compound, symmetry, case, theory, remark, result
the reaction 3 IrSi(s) + SiH3Cl(g) → 3/4 Ir4Si5(s) + 1/4 SiCl4(g) + 3/2 H2(g), -, -, RPBE//rev-vdW-DF2, not checked against measurements, "ΔE_elec of reaction -0.40 eV; ΔG_rxn (200 °C, each gas at 1 bar) -0.66 eV; ΔG_rxn (300 °C, each gas at 1 bar) -0.70 eV; ΔG_rxn (400 °C, each gas at 1 bar) -0.75 eV"
organosilicate glass (SiCOH) with one methyl group to three Si (modelled as Si30C10O55H30), -, "reaction Si-O + HCl → Si-Cl + H-O of one molecule with one Si-O bond, at one 1.63 Å bond picked for a low product, with the attacked Si bonded to 3 O and 1 C, and the leaving O to 2 Si at an angle of 151° to the bond, with the molecule beside it, before it reacts", r²SCAN+rVV10, the glass is a bond-switching model, internuclear distance r between the attacked silicon and the leaving oxygen 1.66 Å; Si–Cl distance (attacked atom to the molecule's Cl) 3.67 Å; distance between the attacking molecule's chlorine and the transferring hydrogen 1.30 Å; distance between the leaving O and the transferred H 1.79 Å
amorphous TiO2 with 4.1 OH per nm², -, "MoOCl4 adsorbed, 1.46 nm² cell", transition-state theory on HSE06-D3(BJ)//r²SCAN+rVV10, not checked against measurements; one patch of a glass that a learned potential made, molecular desorption activation energy from the local Arrhenius slope at 250 °C 1.23 eV; log10(k_des/s⁻¹) for molecular desorption at 150 °C 3.2; log10(k_des/s⁻¹) for molecular desorption at 250 °C 6.0; log10(k_des/s⁻¹) for molecular desorption at 350 °C 7.9; log10(k_des/s⁻¹) for molecular desorption at 450 °C 9.2
Si_Al at the NiAl(110)//Ru(0001) CSL interface, -, "one solute atom per 0.93 nm², matched at 8:15 surface cells, rotated by 30°, Ru strained by -0.2% and -2.2%", DFT-r2SCAN, "this method missed its lab check; an idealized interface, with no sites tried inside the Ru; the conductor would break within itself first", "Rice-Wang embrittlement energy per solute atom, signed negative for embrittlers and positive for cohesion enhancers, solute ending up on the Ru fracture surface 1.57 eV; change in ideal work of separation per area, solute remaining on the Ru surface 0.27 J/m2"
"O vacancy with 2 neighboring O replaced by 2 N, near the a-Al2O3/a-InGaZnO4 interface", -, 2.0 Å into the amorphous Al2O3 from interface 1, DFT-HSE06, one site in one model; this method missed its lab check, "A_iso(14N) of the atom with the highest spin population, q = +4 32.6 MHz"
"disordered RuO2 layer on Ru(0001), with 3.8 OH per nm² (a model of ruthenium's native oxide)", -, "reaction [C2H3O2]* + HfCl4 → Cl* + [C2H3O2]HfCl3* at a full inhibitor layer of acetic acid (bound by AcOH + OH* → C2H3O2* + H2O; 3.8 per nm²), 1.57 nm² cell, gas at 10 Pa", transition-state theory on rev-vdW-DF2//r²SCAN+rVV10, "not checked against measurements; from a constrained structure, not a true saddle; its electronic state is in doubt; one patch of a glass that a learned potential made; other bonds change too; the product can fall back, so it assumes a further step that takes 1 s; with estimated vibrations", "base-10 logarithm of the per-site net rate in s⁻¹ at 150 °C, assuming no competing reactions -20.6; base-10 logarithm of the per-site net rate in s⁻¹ at 250 °C, assuming no competing reactions -17.0; base-10 logarithm of the per-site net rate in s⁻¹ at 350 °C, assuming no competing reactions -16.4"
N2H4/a-Al2O3 (7.2 F nm⁻²), -, "coverage 0.90 per nm², intact", r²SCAN+rVV10, "one small patch, and a learned potential made the glass; the surface is metastable, as it has a lower form", Bader net charge on the adsorbed molecule or its fragments 0.05 e; shift in the local vacuum level above the surface upon adsorption -1.10 eV
otherwise hydrogen-terminated Si(110) surface, -, "reaction Cl* + H* → HCl(g) (recombinative desorption) at two top atoms that surface each other across a trough (Si-Cl and Si-H), 1.25 nm² cell", transition-state theory on HSE06-D3(BJ)//r²SCAN+rVV10, r2SCAN+rVV10 missed its lab check on barriers; the products lie above the transition state, "log10 of the rate coefficient for crossing the barrier, in s⁻¹, at 400 °C -7.5; log10 of the rate coefficient for crossing the barrier, in s⁻¹, at 600 °C -2.5; log10 of the rate coefficient for crossing the barrier, in s⁻¹, at 800 °C 0.6; log10 of the rate coefficient for crossing the barrier, in s⁻¹, at 1000 °C 2.8"
reaction HfI4(g) + e⁻ → HfI3⁺(g) + I(g) + 2e⁻, -, -, B2GP-PLYP-D3(BJ)//ωB97X-D3(BJ), not checked against measurements, minimum energy thermochemically required for the reaction at 0 K 11.06 eV
interstitial H in amorphous In-Zn oxide (In:Zn = 1:2), -, mean over sites, HISS, "a learned potential made the glass; leaves out levels buried in the valence band, so may be too shallow; some of its traps are shallow in r2SCAN, and may ionise in a larger cell", "filled Kohn-Sham level of H relative to the conduction band minimum, charge -1 -2.37 eV"
amorphous SiO2 surface bearing 4.1 Si-CH3 groups per square nanometer, -, "etch step (*O)2Si(CH3)2 + HF(g) + H2O(g) → (*O)2SiF(CH3) + CH4(g) + H2O(g) (HF replacing CH3, with H2O as the proton's relay), at the Si that starts bonded to O at 1.64, O at 1.65, C at 1.84 and C at 1.85 Å, whose 1.85 Å bond breaks, 1.45 nm² cell", r²SCAN+rVV10, may include the release of crowding strain; one patch of a glass that a learned potential made; one site of one small amorphous model, "computed gap between the highest occupied and lowest unoccupied levels of the thin slab, surface states included, after the step and loss of any gaseous product 6.48 eV"
transition state for H penetration into the Al-terminated Al3Ti(110) surface, -, "1.4 H atoms/nm², between its most stable site up to 2.15 Å deep and that 2.15 to 4.3 Å deep", rev-vdW-DF2, -, "ν⊥(H) (lower of two modes perpendicular to the path, fixed host) 1035 cm-1; vibrational wavenumber of H in the frozen host (upper of two modes normal to the path) 1434 cm-1"
"initially bare W(110), after adsorbing 3.5 Cl per nm²", -, "reaction 1/2 Cl2(g) → Cl(surface), 0.85 nm² cell", r²SCAN+rVV10, this method missed its lab check, "avg. reaction energy, zero to current coverage -3.08 eV; average ΔE of reaction over the coverage range from 1.2 per nm² to the present coverage -3.08 eV"
IrOBr → IrBr + O (gas phase), -, -, PBE0-D3(BJ)//ωB97X-D3(BJ), not checked against measurements, dissociation energy at 0 K 4.97 eV
monoclinic hafnia, "P2_1/c, #14", "nitrogen-on-oxygen substitution adjacent to lithium at an interstitial site, in its lowest form at each charge", DD-r²SCAN, not checked against measurements, "V_rel (q = 0) 4.9 Å³; slope of the defect formation energy versus biaxial strain in the (001) plane (tensile positive) for charge state 0 -74 meV/%; slope of defect formation energy vs. axial tensile strain, uniaxial stress in the [100] direction, q = 0 -62 meV/%"
amorphous HfSiO4, -, "reaction Hf-O + H2 → Hf-H + H-O of one molecule with one Hf-O bond, at one 2.06 Å bond picked as typical, with the attacked Hf bonded to 6 O, and the leaving O to 3 Hf at angles of 111° and 115° to the bond", PBE0-D3(BJ) on r²SCAN+rVV10 geometries, a learned potential made the glass; the attacked bond doesn't fully break, "computed Eg (Γ point, TS) 4.95 eV; computed cell bandgap at the Γ point after the reaction 5.44 eV"